First-principles data

When a tetragonal Y2BiO2 (001)/cubic HfMo2 (100) junction is calculated with r2SCAN+rVV10, the work of separation is 3.33 J/m², the shortest distance across is 2.89 Å and the contact potential is 1.29 eV.
We ran r2SCAN+rVV10 on a rhombohedral InSe (0001)/rhombohedral PrAlO3 (0001) junction and found that its work of separation is 0.328 J/m², its shortest distance across is 3.09 Å and its interface dipole is -0.0798 eV.
When (Nd,Ge)Ox-inserted amorphous SiO2/HfO2 (inserted cations: 75% Nd, 25% Ge) is calculated with r2SCAN meta-GGA (remark: a learned potential made the glass), the added thickness is 2.70 Å and the energy per cation from its crystalline oxide is -0.302 eV.
When Ba0.5Ca0.5Zr0.5Hf0.5O3/BaSnO3 on BaSnO3(001) is calculated with a dielectric-dependent hybrid + spin-orbit coupling, the hole barrier from the first layer into the second is 0.0535 eV, the calculated first layer's gap is 5.80 eV and the calculated second layer's gap is 3.03 eV.